Simulation summary

Q: What does HSE06 on r2SCAN+rVV10 geometries give for HfO2:Dy (Pca2₁, 6.25% cation-site substitution, 1.56% of O sites vacant for charge balance) (zero pressure, one Hf30Dy2O63 SQS) (remark: not checked against measurements; 4f levels left out)?
A: The theoretical energy band gap (counting any defect levels) is 4.92 eV.

Q: What does LDA give for ZrO2:Dy (Pca2₁, 12.5% cation-site substitution, 3.12% of O sites vacant for charge balance) (zero pressure, one Zr28Dy4O62 SQS) (remark: not checked against measurements; a more distorted form of the stress-free polar phase is lower; 4f levels left out)?
A: The theoretical energy band gap (counting any defect levels) is 3.45 eV.